Zr–O bond cleavage in Zr(OH)<sub>2</sub>F-OZr(OH)<sub>3</sub> (a cluster model of ZrO<sub>2</sub>) by H<sub>2</sub>O<sub>2</sub> in aqueous solution with the reagent's O–O bond left intact, pathway with the entering group first bound to the metal, at 1 M etchant with 3 more explicit waters by r2SCAN-D4/SMD//B3LYP-D4 (remark: this method missed its lab check; no saddle was found, so a constrained structure stands in for it; includes the metal's uptake of water; the metal may hold too few waters; forms with a further bridge, which can be much lower, were left out) => Gibbs energy of the first transition state relative to the separated reactants (Zr-O forms, 25 °C) -32.3 kJ/mol
the aqueous oxidation of the Si-Ge bond of Si(OSiH3)2(GeH3)-GeH3 (a cluster model of SiGe under its native oxide) by HO2⁻, 3 further explicit waters, etchant at 1 mol/L, multistep oxidation by PBE0-D3(BJ)/SMD//B3LYP-D4 (remark: this method missed its lab check; no saddle was found, so a constrained structure stands in for it) => Gibbs energy of the first transition state relative to the separated reactants (Si-O forms, 25 °C) 37.0 kJ/mol
reaction in which HOCl in water oxidizes the silicon–germanium bond of the SiGe model cluster Si(GeH<sub>3</sub>)(OH)<sub>2</sub>-GeH<sub>3</sub>, stepwise oxidation mechanism, 3 additional explicit waters, etchant concentration 1 mol/L by ωB97M-V/SMD//B3LYP-D4 (remark: this method missed its lab check; in ωB97M-V/SMD it lies below a neighboring minimum, so is no barrier from that side) => Gibbs energy of the first transition state relative to the separated reactants (Si-O forms and H transfer, 25 °C) 64.8 kJ/mol
oxidation by aqueous peracetic acid (PAA) of the Ge–Ge bond in germanium modeled as a Ge(GeH<sub>3</sub>)F<sub>2</sub>–GeH<sub>3</sub> cluster, stepwise oxidation mechanism, 3 additional explicit waters, etchant concentration 1 mol/L by ωB97M-V/C-PCM//B3LYP-D4 (remark: this method missed its lab check; in ωB97M-V/SMD it lies below a neighboring minimum, so is no barrier from that side) => Gibbs energy of the first transition state relative to the separated reactants (Ge-O forms and H transfer, 25 °C) 44.9 kJ/mol